HSE06 hybrid DFT gives ordered Cs₀.₅Rb₀.₅CuS₀.₅Se₀.₅ (Amm2, no. 38) a calculated lowest direct bandgap of 2.659 eV.
GW (G0W0@PBEsol) predicts that CaPbTe2 (P4/mmm) has a calculated lowest direct bandgap of 1.396 eV.
PBE0 gives ordered Ga₀.₈₇₅Al₀.₁₂₅Se₀.₆₂₅S₀.₃₇₅ (P3m1, no. 156) (+2.25% biaxial strain in the (0001) plane) a calculated lowest direct bandgap of 2.324 eV.
GW (G0W0@HSE06) predicts that ordered GeSe₀.₂₅Te₀.₇₅ (Pm, no. 6) (-0.8% uniaxial strain along [100]) has a calculated lowest direct bandgap of 0.469 eV.